First-principles data

crystal & system & method & remark & result \\
\hline
gas-phase reaction Si(iPr)(OMe)3 → SiH(OMe)3 + propene & - & ωB97M(2)//PBE0-D3(BJ) & not checked against measurements & reaction enthalpy at 298 K 122.2 kJ/mol \\
gas-phase reaction Al(CH3CH(CH3)O)(CH3)2 + Si(OH)(NH2)3 → Al(OSi(NH2)3)(CH3)2 + CH3CH(CH3)OH & second reactant: a molecular model of a silanol on nitride; surface modeled: silicon nitride & PW6B95-D3(BJ)//ωB97X-D3(BJ) & not checked against measurements; the new group bends back onto the metal, which a surface may not allow & enthalpy of reaction at 298 K -65.5 kJ/mol \\
gas-phase reaction SiH3OH → SiH2OH + H & - & optB88-vdW//PBE0-D3(BJ) & not checked against measurements & reaction enthalpy at 298 K 374.6 kJ/mol \\
gas-phase reaction MnCp2 + HF → MnCpF + CpH & - & PBE0-D3(BJ) & not checked against measurements; a ground state's spin is unsure & reaction enthalpy at 298 K -15.1 kJ/mol; entropy of reaction, ΔS$_{rxn}$ (T = 298 K, P = 1 bar) 5 J/(mol K) \\
gas-phase ligand exchange Pt(CH3)3Cp + AlH3 → PtH(CH3)2Cp + AlH2(CH3) & - & r²SCAN-D4//ωB97X-D3(BJ) & not checked against measurements & enthalpy of reaction at 298 K -59.8 kJ/mol \\
gas-phase reaction GaH2(iBu) → GaH3 + Me2C=CH2 & - & ωB97M-V//PBE0-D3(BJ) & not checked against measurements & reaction enthalpy at 298 K 93.3 kJ/mol; reaction Gibbs energy, Δ$_{r}$G, at T = 298 K and p = 1 bar 50 kJ/mol; reaction Gibbs energy, Δ$_{r}$G, at T = 500 K and p = 1 bar 20 kJ/mol; reaction Gibbs energy, Δ$_{r}$G, at T = 700 K and p = 1 bar -9 kJ/mol \\
gas-phase reaction SiCl3(NHiPr) → SiHCl3 + HN=CMe2 & - & CCSD(T)//PBE0-D3(BJ) & not checked against measurements & reaction enthalpy at 298 K 155.1 kJ/mol \\
the gas-phase ligand exchange Pt(acac)2 + AlCl3 → Pt(acac)Cl + Al(acac)Cl2 & acac: acetylacetonate & PBE0-D3(BJ)//ωB97X-D3(BJ) & not checked against measurements & enthalpy of reaction at 298 K -22.2 kJ/mol \\
gas-phase reaction WBr5 → WBr4 + Br & - & PBE0-D3(BJ) & not checked against measurements; spin-orbit coupling is treated only roughly & reaction enthalpy at 298 K 197.9 kJ/mol; ΔS$_{reaction}$ (T = 298 K, P = 1 bar) 134 J/(mol K) \\
the gas-phase reaction BiH2(NEt2) → BiH + HNEt2 & - & ωB97M-V//PBE0-D3(BJ) & not checked against measurements; spin-orbit coupling is treated only roughly & reaction enthalpy at 298 K -30.2 kJ/mol; reaction Gibbs energy, Δ$_{r}$G, at T = 298 K and p = 1 bar -72 kJ/mol; reaction Gibbs energy, Δ$_{r}$G, at T = 500 K and p = 1 bar -100 kJ/mol; reaction Gibbs energy, Δ$_{r}$G, at T = 700 K and p = 1 bar -128 kJ/mol \\
gas-phase reaction MoO2(acac)2 → MoO2(CH3C(O)CHC(CH2)O) + Hacac & Hacac: acetylacetone (enol), acac: acetylacetonate & CCSD(T)//PBE0-D3(BJ) & not checked against measurements & reaction enthalpy at 298 K 200.1 kJ/mol \\
gas-phase abstraction MoH2Cp2 + NH2 → MoHCp2 + NH3 & - & r²SCAN-D4//ωB97X-D3(BJ) & the same calculation in ωB97M-V missed its lab check on transition metals' reaction enthalpies & enthalpy of reaction at 298 K -149.7 kJ/mol \\